DFT results

Calculations on orthorhombic Y₃Pd in #63 with r²SCAN yield a minimum yttrium–palladium bond distance d_min of 2.88 Å.
With r2SCAN+U+rVV10, we obtain for triclinic NaTl₂MnBr₆ in #2 a minimum manganese–bromine bond distance d_min of 2.47 Å, a minimum sodium–bromine bond distance d_min of 2.86 Å and a minimum thallium–bromine bond distance d_min of 3.25 Å.
With r²SCAN, we obtain for tetragonal Zr₃NbCu₂ in #123 a minimum zirconium–copper bond distance d_min of 2.83 Å and a minimum zirconium–niobium bond distance d_min of 2.94 Å.
With r²SCAN, we obtain for rhombohedral Ca₃MgPt₈ in #160 a smallest platinum–platinum separation d_min of 2.66 Å, a minimum calcium–platinum bond distance d_min of 3.08 Å and a minimum magnesium–platinum bond distance d_min of 3.09 Å.